Computed values

a-Ga-Zn-O (cation ratio Ga:Zn = 2:1), Ga atom (bonded to 5 O; 2.60 Å from the defect) at interstitial H (charge +1; as a hydroxyl; nearest metals Ga at 2.3 Å, Ga at 2.4 Å, Ga at 2.6 Å, Ga at 3.3 Å and Ga at 3.3 Å)
functional: HSE06 on r2SCAN geometries
remark: such values missed their lab check; a learned potential made the glass
C_Q(⁷¹Ga): 18.9 MHz

silicon (Si), substitutional Bi atom next to an interstitial Cl atom, total magnetic moment 1 μB for q = +1 and 0 μB for q = 0
functional: r2SCAN meta-GGA
remark: it has rearranged away from the named sites; one charge is never the lowest (negative U); the pair isn't bound at some charges; such values missed their lab check
Franck–Condon shift dFC in charge state +1, from the geometry of charge state 0: 0.11 eV
Huang–Rhys factor S for relaxation in charge state +1 from the geometry of charge state 0: 12
effective phonon frequency ħΩ for charge state +1 in the +1/0 configuration coordinate diagram: 9 meV
Franck–Condon shift dFC in charge state 0, from the geometry of charge state +1: 0.11 eV
Huang–Rhys factor S for relaxation in charge state 0 from the geometry of charge state +1: 12
effective phonon frequency ħΩ for charge state 0 in the +1/0 configuration coordinate diagram: 9 meV